| Compound | Space group | Case | Theory | Remark | Electronic density of states near the Fermi level (within about 0.4 eV) [states/eV per atom] |
|---|---|---|---|---|---|
| Ba2LaCu3O7 | Pmmm | at 10 GPa | PBEsol | - | 0.319 |
| monoclinic Ru₃RhCo₂Al₆ | Cm | -3.6% (001) biaxial strain | PBEsol | doubtful | 0.445 |
| WMo2VS8 | Imm2 | - | r2SCAN+D3(BJ) | - | 0.216 |
| orthorhombic MoW₂S₉ | Cmmm | - | WC | - | 0.615 |